We ran DFT (r2SCAN) on BaAu (Cmcm) and found that its imaginary part of the interband dielectric function at 3 eV is 5.8 and its imaginary part of the interband dielectric function at 5 eV is 4.8.